First-principles data

r2SCAN + Boltzmann transport with a constant mean free path predicts that CaAuIn (space group Pnma) (r2SCAN structure, axes b < a < c) (remark: this method missed its lab check) has a low-field Hall coefficient R_0 for H ∥ a at T = 295 K of 0.736 ×10⁻¹⁰ m³/C, an ordinary Hall coefficient for B ∥ b and ω_cτ ≪ 1 at 295 K (R_H < 0 for electrons) of -5.25 ×10⁻¹⁰ m³/C, a 295 K low-field ordinary Hall coefficient (B along c, electrons negative, holes positive) of -3.68 ×10⁻¹⁰ m³/C and an ordinary R_H at 295 K (low-field limit, directional average, negative if electron-like) of -2.73 ×10⁻¹⁰ m³/C.
r2SCAN+rVV10//rev-vdW-DF2 gives H2O* + I* -> HI* + OH* on W (110) (remark: not checked against measurements) a ΔE_rxn (species adsorbed separately) of 1.13 eV.
r2SCAN+rVV10 predicts that the reaction Mo(cht)(CO)3 → Mo(cht)(CO)2* + CO* (Mo(cht)(CO)3 = tricarbonyl(cycloheptatriene)molybdenum) on pristine Pt(111) (1.07 nm² cell) (remark: not checked against measurements; its electronic state is in doubt) has a ΔE_r for forming the adsorbed products from the non-interacting reactants, with the surface annealed of -4.25 eV.
harmonic transition-state theory on optB88-vdW//rev-vdW-DF2 predicts that the reaction N2H4* → NH2NH* + H* on Rh(111) precovered with 6.0 Cl per nm² (1.01 nm² cell) (remark: the same calculation in rev-vdW-DF2 missed its lab check on clean surfaces' barriers; any barrier to entering the layer is left out) has a log10 of the reactive sticking coefficient at 300 °C, neglecting site blocking by the layer of 0.0.
HSE06 gives interstitial-type O defect near the boundary of non-crystalline HfO2 on non-crystalline InGaZn4O7 (0.5 Å into the amorphous InGaZn4O7 from interface 1, bonded to 1 Ga + 1 Hf + 1 O at charge 0, bonded to 1 Ga + 1 Hf + 2 Zn at charge -2) (remark: one site in one model; this method missed its lab check) an effective electron correlation energy, U_eff, of the defect in charge state -1 of -0.49 eV.
PBEsol predicts that Mo_6 cluster on TiN(111) with F at 100% of the next-layer N sites (lowest form found, unreacted with the surface) (remark: the same calculation in r2SCAN+rVV10 missed its lab check; a larger cell may hold a lower, longer shape; rests on an intact structure that is metastable against reacting with the surface; an idealized termination) has a splitting energy into 4-atom + 2-atom adsorbed clusters of 5.99 eV.
transition-state theory on HSE06-D3(BJ)//r2SCAN+rVV10 gives tricarbonyl(trimethylenemethane)ruthenium adsorbed on amorphous InGaZnO4 with 6.9 OH per nm² (1.16 nm² cell) (remark: not checked against measurements; one patch of a glass that a learned potential made; the slab has a lower form) an Arrhenius E_des for intact molecular desorption at 250 °C of 0.78 eV, a base-10 logarithm of the rate constant for desorption of the intact molecule in s⁻¹ at 150 °C of 7.9, a base-10 logarithm of the rate constant for desorption of the intact molecule in s⁻¹ at 250 °C of 9.7, a base-10 logarithm of the rate constant for desorption of the intact molecule in s⁻¹ at 350 °C of 10.8 and a base-10 logarithm of the rate constant for desorption of the intact molecule in s⁻¹ at 450 °C of 11.7.
LC-ωPBE-D3(BJ)/SMD//B3LYP-D4 gives Si-Si bond hydrolysis (Si cluster model: Si(SiH3)2(OH)-SiH3, assisting ion: F⁻, solvent: water) (3 further explicit waters, etchant at 1 mol/L, direct path with no adduct) (remark: this method missed its lab check; the change with temperature is unreliable) a log10 of the pseudo-first-order Eyring rate constant per bond in s⁻¹ at 80 °C and 1 mol/L etchant of -3.8.
harmonic transition-state theory on r2SCAN+rVV10//rev-vdW-DF2 gives Si3H8* decomposition to SiH3SiHSiH3* + H* on the Si termination of C49-TiSi2(021) in the a < c < b cell setting (remark: the same calculation in rev-vdW-DF2 missed its lab check on barriers; an adsorbate has partly split; further bonds break past the saddle) a log10(k_f/s⁻¹) at 200 °C of 12.4, a log10(k_f/s⁻¹) at 300 °C of 12.4 and a log10(k_f/s⁻¹) at 400 °C of 12.3.
r2SCAN+rVV10 predicts that a free-standing (001) film of 4 cation layers cut from tetragonal (P42/nmc) HfO2 (indexed on a 3.6 × 3.6 × 5.2 Å cell, bare) (remark: not checked against measurements; it may have no barrier to the lower form; only metastable) has a cation-plane spacing d(1–2), numbered from the outermost plane, mean of top and bottom of 2.628 Å and a cation-plane spacing d(2–3), numbered from the outermost plane, mean of top and bottom of 2.618 Å.
r2SCAN+rVV10 gives single Ni atom on freestanding 1H-MoSe2 monolayer with two adjacent Se column vacancies (four Se atoms missing) (where it lands, in a periodic sheet of 77 atoms) a HOMO energy referenced to vacuum at the atom-bearing face of -5.38 eV and an E_LUMO vs. vacuum level on the side with the atom of -4.81 eV.
HSE06 (relaxed in HSE06) predicts that one Cl atom replacing one O atom in amorphous In-Ga-Zn oxide (In:Ga:Zn atomic ratio 2:1:1) (at an O site originally bonded to Ga at 1.84 Å, Zn at 1.86 Å, In at 2.14 Å) (remark: a learned potential made the glass; not checked against measurements; one site in one model; includes a lasting rearrangement of the glass) has an energy change on filling the oxygen vacancy from ½Cl2 (charge 0 before and +1 after, Fermi level at the conduction band edge, negative if favourable) of -2.26 eV and an energy change on filling the oxygen vacancy from ½Cl2 (charge +2 before and +1 after, Fermi level at the conduction band edge, negative if favourable) of -1.88 eV.
harmonic transition-state theory on optB88-vdW//rev-vdW-DF2 gives scission of SiClF2* into SiClF* and F* on the (011) face of PtSi terminated by Si (axes b < a < c) (remark: the same calculation in rev-vdW-DF2 missed its lab check on barriers) a log10(k_f/s⁻¹) at 200 °C of 5.8, a log10(k_f/s⁻¹) at 300 °C of 7.0, a log10(k_f/s⁻¹) at 400 °C of 7.8 and a common logarithm of the rate constant of the back reaction in s⁻¹ per site, at 300 °C and unit coverages of 5.7.
transition-state theory on rev-vdW-DF2//r2SCAN+rVV10 (no better than guessing on published processes) predicts that the initial uptake of tricarbonyl(1,3-cyclohexadiene)ruthenium after the inhibitor acetic acid (100 Pa; a layer with a one-molecule gap in each cell wherever it stays) on bare Ru(0001) surface relative to amorphous SiO2 with 4.1 OH nm⁻² (precursor at 10 Pa) (remark: this method missed its lab check on sticking probabilities; first steps on ideal surfaces, not a film's selectivity; one patch of a glass that a learned potential made; the slab has a lower form; this approach missed its lab check on selectivity; uptake on Ru(0001) is rough) has a log10(R_Ru(0001)/R_SiO2) for uptake at 150 °C of -8.2.
r2SCAN+rVV10 gives one Xe atom in fluorosilicate glass (SiOF) with 7% F (modelled as Si36F8O68) (at one cell's lowest site, centred 2.98 Å from the nearest atom of the undisturbed glass, closest contact Xe to F 3.19 Å, at rest) (remark: the glass is a bond-switching model) an atoms-in-molecules (AIM) charge on xenon of 0.05 e, a largest atomic displacement u_max (glass atoms only) of 0.21 Å and a glass strain energy of 0.06 eV.
PBEsol on r2SCAN geometries predicts that sp²-bonded a-BN with one extra Sn atom (charge +1, Fermi level at mid-gap, mean over cells' lowest sites) (remark: not checked against measurements; the glass is a bond-switching model; the glass settled further in some cells; charge or spin leaves the guest in some cells; this method may prefer other sites) has an E_sol (ref. bulk Sn) of 0.78 eV and a solution energy relative to a free tin atom of -2.78 eV.